DFT results

Q: What does GGA-PBEsol give for the band of the antisymmetric Si-C stretch of CH3 bonded to Si (mixed with the motion of the slab's own bonds; rock of CH3 bonded to Si; 2 modes per cell) at the reacting site before the step O-SiMe3* + ZrCl4 → O-ZrCl3* + SiMe3Cl (earlier: SiMe3(NMe2) binds at O-H and loses NMe2 as HNMe2) on OH-terminated α-cristobalite SiO2(101) with 4.9 single Si-OH groups per nm² (1.6 nm² surface cell) (remark: not checked against measurements; less sure, as it couples to atoms that were held; rough, from few k-points)?
A: The infrared intensity (per cell, summed over both in-plane directions) is 260 km/mol.

Task: estimate the r2SCAN+rVV10 result for the band of the antisymmetric Si-N stretch of NH bonded to two Si (mixed with the rock of NH2 bonded to Si; one mode per cell) at the reacting site after the step N-H* + Hf(NEtMe)4 → N-Hf(NEtMe)3* + HNEtMe on β-Si3N4(0001) with NH2 and NH coverages of 6.0 and 6.0 nm⁻² (1.5 nm² surface cell) (remark: not checked against measurements; the product may have lower forms).
Answer: infrared intensity (per cell, field normal to the surface) 1.3 km/mol

Q: What does rev-vdW-DF2 give for the band of the symmetric Ru-O stretch of O bonded to Hf and two Ru (one mode per cell) at the reacting site after the step HfCl4 → HfCl3* + Cl* on Ru(0001), with a quarter layer of O in hcp hollows (2×2) (1.0 nm² surface cell) (remark: not checked against measurements; the product may have lower forms)?
A: The infrared intensity (per cell, field normal to the surface) is 15 km/mol.

Q: What does GGA-PBEsol give for the band of the umbrella of GeH3 bonded to Ge (2 modes per cell) at the reacting site after the step Ge2H6(g) → GeH3* + GeH3* (at two bonded surface atoms (bare Ge and bare Ge)) on otherwise H-covered Si(110) (1.3 nm² cell) (remark: not checked against measurements; the product may have lower forms)?
A: The infrared intensity (per cell, field normal to the surface) is 110 km/mol.